interstitial Cl near the interface of amorphous Al2O3 on amorphous InGaZnO4, 0.9 Å into the amorphous InGaZnO4 from interface 1, bonded to 1 Ga + 1 Zn at charge +1, bonded to 1 Ga + 1 Zn at charge -1 by TASK (remark: one site in one model; a metastable level in HSE06; the glass itself may hold the carrier; includes a wider rearrangement of the stack; involves a charge at which the stack's own anions bond to each other; the defect moves or rebonds away from this site; the same calculation in HSE06 missed its lab check) => thermodynamic charge-state transition energy (+1/0) measured from the valence band top of amorphous InGaZnO₄ 0.43 eV
N replacing O near the interface of an amorphous SiO₂ layer on amorphous InGaZnO₄, 1.3 Å into the amorphous InGaZnO4 from interface 1, at a site bonded to 1 Ga + 2 In by HISS (remark: one site in one model; the glass itself may hold the carrier; the same calculation in HSE06 missed its lab check) => thermodynamic charge-state transition energy (0/-1) measured from the valence band top of amorphous InGaZnO₄ 2.83 eV